Formula  Space group  Functional  Remark  Result
orthorhombic Ba2HfTiO6  Amm2  r2SCAN meta-GGA  -  high-frequency dielectric constant 4.65; lowest Γ-point optical vibrational wavenumber 95 cm-1; frequency of the highest optical mode at the Γ point (LO–TO splitting included) 716 cm-1; mean polar phonon frequency 182 cm-1
tetragonal Li2HgO2  I4/mmm  HSE06 hybrid DFT  -  computed band-gap energy 2.08 eV
orthorhombic PbO  -  r2SCAN meta-GGA  without LO-TO splitting  highest optical phonon frequency at Γ 458 cm-1
tetragonal Tl4OCl2  I-42m  r2SCAN+rVV10  -  E_form -0.90 eV/atom